Computed values

Q: What does EAM (force field) give for Mg2NiAu3 (R-3m) (remark: without LO-TO splitting)?
A: The highest Γ-point phonon frequency is 257 cm^-1.

Q: What does DFT (r2SCAN) give for monoclinic cesium rubidium indium bromide (CsRbIn2Br6) (Cm) (remark: without LO-TO splitting)?
A: The highest Γ-point phonon frequency is 230 cm^-1.

Q: What does DFT (r2SCAN) give for tetragonal MoRb2F4Br2 (I4/mmm) (remark: without LO-TO splitting)?
A: The highest Γ-point phonon frequency is 585 cm^-1.

Task: estimate the EAM (force field) result for rhombohedral Ag-Cu-Al compound AgCuAl2 (R3m) (remark: doubtful: it relaxed to a cell whose proportions differ from the given one's by over 8%; without LO-TO splitting).
Answer: highest Γ-point phonon frequency 268 cm^-1

Q: What does hybrid DFT (HSE06) give for tetragonal Mg-Rh-Ni compound Mg4RhNi (I422) (remark: without LO-TO splitting)?
A: The highest Γ-point phonon frequency is 309 cm^-1.

Task: estimate the MACE-MPA-0 (machine-learned potential) result for monoclinic ZnIn2GeN4 (Pm) (lattice fixed to that of In2ZnSnN4) (remark: without LO-TO splitting).
Answer: highest Γ-point phonon frequency 590 cm^-1

Q: What does DFT (r2SCAN) give for rhombohedral Zn3Mg2S3Te2 (R3m) (uniaxial strain ε = +2% along [1-100]) (remark: without LO-TO splitting)?
A: The highest Γ-point phonon frequency is 364 cm^-1.

Q: What does DFT (r2SCAN) give for tetragonal V2CO (P4/mmm) (remark: not the ground state; doubtful; without LO-TO splitting)?
A: The highest Γ-point phonon frequency is 608 cm^-1.

Task: estimate the DFT (r2SCAN) result for orthorhombic tantalum silicide (TaSi) (Cmcm) (remark: without LO-TO splitting).
Answer: highest Γ-point phonon frequency 469 cm^-1

Q: What does PET-MAD-S 1.6 (machine-learned potential) give for ScAuS2 (R3m) (remark: without LO-TO splitting)?
A: The highest Γ-point phonon frequency is 388 cm^-1.

Q: What does DFT (r2SCAN) give for rhombohedral Ga4HgP4Te (R3m) ((0001) biaxial strain, ε_∥ = -3.6%, ε_⊥ = 0) (remark: without LO-TO splitting)?
A: The highest Γ-point phonon frequency is 395 cm^-1.

Task: estimate the BLYP result for Ta2VMo (Fm-3m) (remark: without LO-TO splitting).
Answer: highest Γ-point phonon frequency 222 cm^-1

Q: What does DFT (r2SCAN) give for MgY4Se7 (Cm) (+1% uniaxial strain along [010]) (remark: doubtful: this method may have relaxed the cell to another structure than the given one; without LO-TO splitting)?
A: The highest Γ-point phonon frequency is 248 cm^-1.

Q: What does DFT (PBEsol) give for SrCaSn2TeS3 (Pm) (remark: without LO-TO splitting)?
A: The highest Γ-point phonon frequency is 235 cm^-1.

Task: estimate the DFT (PBEsol) result for trigonal Y-Sc-Cu-Ga compound YScCu2Ga2 (P-3m1) (at 3 GPa) (remark: without LO-TO splitting).
Answer: highest Γ-point phonon frequency 254 cm^-1

Task: estimate the PET-OMat-S (machine-learned potential) result for Ta2S5 (C2/c) (remark: without LO-TO splitting).
Answer: highest Γ-point phonon frequency 449 cm^-1

Q: What does PBE0 give for hexagonal AlNaAsH (P63mc) (at 12 GPa) (remark: without LO-TO splitting)?
A: The highest Γ-point phonon frequency is 1842 cm^-1.

Task: estimate the DFT (PBEsol) result for BaScZn2Ge2 (P-3m1) (remark: without LO-TO splitting).
Answer: highest Γ-point phonon frequency 230 cm^-1

Q: What does PET-MAD-S 1.6 (machine-learned potential) give for monoclinic In3Ga2P2Bi3 (C2) (remark: without LO-TO splitting)?
A: The highest Γ-point phonon frequency is 320 cm^-1.

Q: What does hybrid DFT (HSE06) give for rhombohedral sodium lanthanum telluride (NaLaTe2) (R-3m) (remark: without LO-TO splitting)?
A: The highest Γ-point phonon frequency is 156 cm^-1.

Task: estimate the DFT (PBEsol) result for rhombohedral RbB2NbO6 (R-3) (remark: without LO-TO splitting).
Answer: highest Γ-point phonon frequency 1209 cm^-1

Q: What does DFT (r2SCAN) give for rhombohedral cadmium beryllium telluride (Cd4BeTe5) (R3m) (remark: without LO-TO splitting)?
A: The highest Γ-point phonon frequency is 461 cm^-1.

Q: What does DFT (PBEsol) give for La2Ag2O5 (C2/m) (at 4 GPa) (remark: without LO-TO splitting)?
A: The highest Γ-point phonon frequency is 571 cm^-1.

Task: estimate the DFT (PBEsol) result for monoclinic potassium lanthanum bismuth sulfide (K2LaBiS4) (P2/m) (remark: without LO-TO splitting).
Answer: highest Γ-point phonon frequency 255 cm^-1